Simulation summary

Crystal, Symmetry, System, Functional, Result
W2MoSi6, C222, "(001) surface, 6.6 Å film", AM05, electron work function 4.23 eV
SnSi2CGe2, Imm2, "(100) slab, 7.2 Å film", DFT-LDA, average DOS within approximately ±0.2 eV of the Fermi level 0.242 states/eV per atom